DFT results

We ran CCSD(T)//PBE0-D3(BJ) on the gas-phase reaction IrCp(vtms)(CO) → IrCp(vtms) + CO (vtms: vinyltrimethylsilane) (remark: not checked against measurements) and found that its bond dissociation enthalpy at 298 K is 207.4 kJ/mol. When the etch step *GaBr2 + HBr(g) → *GaBr2-Br + H (on 1 Br) (HBr splitting its H-Br bond; once the site has reacted with 2 HBr) on unpassivated surface of amorphous InGaZnO₄ (at a site with one Ga that starts bonded to O at 1.86, O at 1.96, O at 2.01, O at 2.03 and Br at 2.36 Å, 1.16 nm² cell) is calculated with r²SCAN+rVV10 (remark: one patch of a glass that a learned potential made; the path only exchanges a proton, and ends with the molecule whole; the reference surface relaxed to a lower form; the site starts with other ligands than the equation's; charges from the smooth valence density), the Bader charge of the reacting O atom at the transition state is -1.19 e, the Bader charge of the reacting Ga atom at the transition state is 1.80 e, the Bader charge of the reacting Br atom at the transition state is -0.34 e and the Bader charge of the reacting H atom at the transition state is 0.27 e.